First-principles data

| Formula | Symmetry | Case | Method | WF [eV] |
|---|---|---|---|---|
| (221) Re2 Ta1 Ti1 surface | Fm-3m | - | r2SCAN | 4.21 |
| (201) Au1 Zn2 surface | Pnma | - | r2SCAN | 4.32 |
| (100) Au1 Cd2 Hg1 surface | I4/mmm | - | r2SCAN | 4.29 |
| (001) Ga1 Re1 Si1 surface | P4/nmm | - | r2SCAN | 3.90 |
| ErPtGa5 | P4/mmm | (102) surface | r2SCAN | 4.17 |
| (110) Al1 Ru2 Si1 surface | Fm-3m | - | r2SCAN | 4.76 |
| (103) Cu2 Si2 Y1 surface | I4/mmm | - | PBEsol | 4.21 |
| (10-11) Al6 Cu3 Sr2 Zn8 surface | R-3m | - | PBEsol | 3.73 |
| ScCd2 | P6222 | (0001) surface | r2SCAN | 3.94 |
| (110) Ga1 Ir1 O6 Te1 surface | P4_2nm | - | r2SCAN | 6.20 |
| Fe3Rh | I4/mmm | (111) surface | r2SCAN | 4.45 |
| (20-21) C3 Mo2 W2 surface | P6_3/mmc | - | PBEsol | 4.93 |
| (10-1) S5 Sc6 Si1 surface | C2/m | - | r2SCAN | 2.99 |
| K2IrVO6 | Fm-3m | (211) surface | r2SCAN | 4.82 |
| (31-1) Sc3 Se4 surface | C2/m | - | r2SCAN | 3.76 |
| (11-20) hexagonal MnCoSi surface | - | - | r2SCAN | 4.69 |
| (210) Cu1 Hf1 Si1 surface | Pnma | - | PBEsol | 4.36 |
| (01-13) Be4 Nb1 Sc3 Si4 surface | P-3m1 | - | r2SCAN | 4.03 |
| (0001) Ru3 Sc2 Si1 surface | P6_3/mmc | - | r2SCAN | 3.25 |
| (10-17) Co1 Fe4 Ge2 surface | R-3m | - | r2SCAN | 4.51 |
| (103) Si4 Ta1 W1 surface | P4/mmm | - | r2SCAN | 4.36 |
| (01-11) Al2 Li6 Si1 surface | P-3m1 | - | PBEsol | 3.12 |
| (11-20) Al1 As1 Cd1 Ge3 S1 Si3 surface | R3m | - | r2SCAN | 4.80 |
| (0001) Pt1 Te1 surface | R-3m | - | r2SCAN+rVV10 | 4.77 |
| (111) Ag3 Hg1 surface | Pm-3m | - | r2SCAN | 4.43 |
| (211) β-cobalt monoaluminide surface | - | - | r2SCAN | 4.57 |
| (112) As1 Pd5 Sc1 surface | P4/mmm | - | r2SCAN | 4.66 |
| (110) alpha-ThSi2-type lanthanum disilicide surface | - | - | r2SCAN | 3.55 |
| Ta3GaC | Cmcm | (130) surface | r2SCAN | 4.53 |
| ThTc2SiC | Cmcm | (130) surface | r2SCAN | 4.22 |
| (01-12) Be1 Ni2 Si2 surface | P-3m1 | NSP calculation | r2SCAN | 5.08 |
| (001) Hf2 N3 Sc1 surface | I4/mmm | - | r2SCAN | 1.91 |